Simulation summary

galena (PbS) in Fm$\bar{3}$m, V$_{\mathrm{Pb}}$; r²SCAN+rVV10 with HSE06 band edges; transition level above valence band (0/-1): 0.00 eV; transition level below conduction band (0/-1): 0.80 eV; transition level above valence band (-1/-2): 0.00 eV; transition level below conduction band (-1/-2): 0.80 eV
orthorhombic Sr$_2$Si in Pnma, Na$_{\mathrm{Sr}}$, site 4c at 0.15 0.25 0.58; HSE06 hybrid DFT; transition level above valence band (0/-1): 0.01 eV; transition level below conduction band (0/-1): 0.81 eV